Calculated properties

Q: What does G₀W₀@r2SCAN give for karrooite (magnesium dititanate) (space group Cmcm, #63)?
A: The computed minimum direct G0W0 band gap without excitonic effects is 4.99 eV.